First-principles data

Calculations on a Ga atom (bonded to 4 O; 1.99 Å from the defect) at an O vacancy (charge +2; the missing O was bonded to 2 Ga and 1 Zn; nearest metals Ga at 2.0 Å, Ga at 2.1 Å, Zn at 2.1 Å, Ga at 2.2 Å and Ga at 3.2 Å) in amorphous Ga-Zn oxide (Ga:Zn = 1:1) with DFT (r2SCAN) (remark: not checked against measurements; a learned potential made the glass; includes a lasting rearrangement of the glass; without the cell's charged background, about 0.2 eV higher per unit of positive charge; with the core hole its sign may differ) yield a Ga 1s binding energy shift without final-state effects, relative to the Ga average in the defect-free film of 0.11 eV and an initial-state ΔBE(Ga 1s) vs. the same atom without the defect of 0.21 eV.

Calculations on a Ga atom (with a share of the trapped electrons; neighbours O at 1.88, 1.96 and 2.00 Å; nearest metal In at 2.77 Å; 1.57 Å from the defect) at an O vacancy holding one H (charge -1; as H on metal; the missing O was bonded to 3 Ga; nearest metals Ga at 1.6 Å, In at 2.2 Å, Ga at 2.3 Å, Ga at 2.9 Å and Ga at 3.4 Å) in amorphous ternary oxide containing indium and gallium in a mole ratio of 1 to 2 with DFT (r2SCAN) (remark: not checked against measurements; a learned potential made the glass; metals trap two of the electrons, and in HSE06 such forms are almost never as stable as charge +1; without the cell's charged background, about 0.2 eV higher per unit of positive charge; with the core hole its sign may differ) yield a Ga 1s binding energy shift without final-state effects, relative to the Ga average in the defect-free film of -0.05 eV and an initial-state ΔBE(Ga 1s) vs. the same atom without the defect of -0.12 eV.

Calculations on a Ga atom (neighbours O at 1.94, 1.95, 1.99 and 2.06 Å; H at 1.61 Å; nearest metal Ga at 2.77 Å; 1.61 Å from the defect) at interstitial H (charge -1; as H on metal; nearest metals Ga at 1.6 Å, Zn at 2.1 Å, Ga at 2.3 Å, Ga at 2.9 Å and Ga at 3.1 Å) in amorphous Ga-Zn oxide (Ga:Zn = 2:1) with DFT (r2SCAN) (remark: not checked against measurements; a learned potential made the glass; usually not the lowest form at this charge; includes a lasting rearrangement of the glass; without the cell's charged background, about 0.2 eV higher per unit of positive charge; with the core hole its sign may differ) yield a Ga 1s binding energy shift without final-state effects, relative to the Ga average in the defect-free film of -0.30 eV and an initial-state ΔBE(Ga 1s) vs. the same atom without the defect of -0.04 eV.

With DFT (r2SCAN), we obtain for a Ga atom (bonded to 4 O; to 5 O without the defect; 2.50 Å from the defect) at interstitial H (charge -1; as a hydroxyl; nearest metals Ga at 2.3 Å, Ga at 2.3 Å, Ga at 2.4 Å, Ga at 2.5 Å and Ga at 2.9 Å) in amorphous Ga2O3 (remark: not checked against measurements; a learned potential made the glass; metals trap two of the electrons; includes a lasting rearrangement of the glass; without the cell's charged background, about 0.2 eV higher per unit of positive charge; with the core hole its sign may differ) a Ga 1s binding energy shift without final-state effects, relative to the Ga average in the defect-free film of 0.08 eV and an initial-state ΔBE(Ga 1s) vs. the same atom without the defect of 0.21 eV.